Computed values

According to EAM (force field), Ta3Mo (space group Immm) (remark: without LO-TO splitting) has a highest-frequency Γ mode without LO–TO splitting of 199 cm-1. According to GW (G0W0 from r²SCAN), chalcopyrite BeSiN2 (space group I-42d) has a calculated band gap of 5.1 eV. According to LDA, Cu2Ge (space group Fm-3m) has a lowest optical-branch frequency at the BZ center (negative for an imaginary mode) of 152.9 cm-1. At the LAK level, Ba3Al2MoO9 (space group P-3m1) shows a calculated band gap of 2.3 eV. At the EAM (force field) level, TaMoCo6 (space group P4/mmm) shows a c44 of 111.6 GPa, a Poisson's ratio (Voigt–Reuss–Hill average) of 0.366, a longitudinal sound velocity vl (polycrystalline) of 4.938 km/s, a transverse wave speed cT in a polycrystalline solid of 2.271 km/s and a Debye temperature derived from elastic moduli of 330.1 K. According to rVV10, SrOCl (space group C2/m) (remark: doubtful) has a me* of 1.28 m₀. According to HSE06, PdIn6 (space group P4/mmm) has a calculated band gap of 0.0 eV. According to HSEsol, V3S2 (space group I4/mmm) has a density of states within about 0.2 eV of the Fermi energy of 0.620 states/eV per atom.